1. Pd3S (space group Cmcm): PBEsol+DMFT largest long-lived d-shell local moment in the paramagnetic state 0.018 μB, largest instantaneous d-shell magnetic moment 0.751 μB, quasiparticle mass enhancement 1.083